Relaxed structures from a DFT study of the aqueous cleavage of the Si-H bond of Si(OH)-H on an edge of a ten-atom cage cut from silicon and capped with H, as on a (100) face (a cluster model of silicon) by HF2⁻ with NH4⁺; 3 further explicit waters, its parts already together

They can include metastable forms and fragments. Learned potentials proposed many of the starting structures.

The reactants' complex (2 F, 27 H, 1 N, 4 O and 10 Si atoms, singlet), relaxed in B3LYP-D4 in a continuum of water:
44
pbc="F F F"
O -1.535 0.462 -0.473
Si -0.692 -0.804 -1.164
H -1.464 -1.353 -2.316
Si 1.343 0.095 -1.907
Si 2.471 1.029 -0.074
Si 2.829 -0.621 1.558
Si 4.171 -2.309 0.628
Si 3.084 -3.264 -1.222
Si 2.673 -1.605 -2.831
Si 1.037 -4.183 -0.536
Si -0.311 -2.509 0.409
Si 0.801 -1.58 2.255
F -3.898 0.288 0.538
F -3.533 1.152 2.662
N -0.994 2.122 1.812
O -2.174 2.966 -1.591
O -4.8 2.37 -0.893
O -1.257 4.559 0.421
H -2.46 0.313 -0.118
H 1.079 1.147 -2.932
H 3.784 1.579 -0.514
H 1.677 2.154 0.495
H 3.528 -0.02 2.732
H 5.479 -1.738 0.203
H 4.441 -3.361 1.648
H 3.941 -4.332 -1.814
H 3.961 -1.021 -3.298
H 1.989 -2.204 -4.01
H 1.276 -5.257 0.468
H 0.345 -4.796 -1.703
H -1.612 -3.095 0.846
H 1.083 -2.635 3.268
H -0.058 -0.55 2.901
H -3.72 0.752 1.718
H -0.962 1.47 1.005
H -1.841 1.892 2.36
H -0.156 2.013 2.391
H -1.06 3.097 1.439
H -1.804 2.108 -1.292
H -3.141 2.847 -1.436
H -4.551 1.563 -0.382
H -5.364 2.051 -1.613
H -1.63 4.065 -0.356
H -1.972 5.142 0.718

The products' complex (2 F, 27 H, 1 N, 4 O and 10 Si atoms, singlet), relaxed in B3LYP-D4 in a continuum of water:
44
pbc="F F F"
O 0.852 2.199 0.797
Si -0.552 1.983 -0.008
H 2.467 -1.8 -4.077
Si -0.37 0.357 -1.698
Si -2.401 0.24 -2.867
Si -4.147 -0.253 -1.377
Si -3.711 -2.333 -0.38
Si -1.699 -2.228 0.823
Si 0.072 -1.68 -0.618
Si -1.91 -0.588 2.488
Si -2.289 1.509 1.503
Si -4.292 1.406 0.28
F -0.93 3.404 -0.745
F 3.022 2.096 -0.367
N 4.088 0.822 1.745
O 4.288 -1.667 0.316
O 1.7 1.293 3.269
O 3.685 -0.01 -1.777
H 1.75 2.17 0.287
H 0.744 0.709 -2.624
H -2.327 -0.819 -3.912
H -2.66 1.539 -3.548
H -5.436 -0.314 -2.125
H -3.621 -3.383 -1.433
H -4.824 -2.7 0.54
H -1.425 -3.547 1.464
H 0.252 -2.765 -1.621
H 1.33 -1.565 0.168
H -3.055 -0.925 3.379
H -0.68 -0.551 3.326
H -2.366 2.574 2.545
H -4.569 2.726 -0.351
H -5.421 1.09 1.198
H 1.793 -1.553 -3.824
H 4.213 -0.155 1.406
H 4.962 1.171 2.148
H 3.323 0.869 2.449
H 3.794 1.408 0.923
H 4.031 -1.159 -0.495
H 3.522 -2.23 0.506
H 1.181 0.516 3.528
H 1.281 1.61 2.436
H 2.968 -0.269 -2.374
H 3.366 0.805 -1.304

An intermediate (2 F, 27 H, 1 N, 4 O and 10 Si atoms, singlet), relaxed in B3LYP-D4 in a continuum of water:
44
pbc="F F F"
O 1.317 0.919 1.752
Si 1.325 0.835 -0.578
H 1.537 2.275 -0.327
Si -0.777 -0.185 -0.314
Si -0.92 -1.5 1.619
Si 0.864 -3.023 1.681
Si 0.654 -4.441 -0.181
Si 0.769 -3.183 -2.161
Si -0.991 -1.626 -2.158
Si 2.871 -2.135 -2.239
Si 3.097 -0.693 -0.399
Si 2.96 -1.976 1.559
F 1.278 0.977 -2.294
F -0.445 2.686 2.073
N -1.557 3.762 -0.107
O -4.119 2.638 0.56
O -2.8 1.933 2.85
O -0.727 2.889 -2.747
H 2.151 1.258 2.11
H -1.882 0.813 -0.348
H -0.983 -0.681 2.858
H -2.183 -2.292 1.554
H 0.785 -3.84 2.928
H -0.646 -5.167 -0.118
H 1.741 -5.46 -0.167
H 0.627 -4.098 -3.333
H -2.277 -2.378 -2.077
H -1.002 -0.862 -3.435
H 3.927 -3.187 -2.203
H 3.029 -1.387 -3.517
H 4.414 0.007 -0.468
H 4.005 -3.038 1.509
H 3.224 -1.153 2.77
H -1.189 3.434 -1.023
H -1.014 3.356 0.702
H -2.547 3.458 0.001
H 0.63 1.639 1.942
H -1.511 4.785 -0.075
H -3.736 2.34 1.425
H -4.835 3.246 0.796
H -2.769 0.99 3.066
H -1.867 2.175 2.588
H 0.015 2.256 -2.773
H -0.441 3.632 -3.299
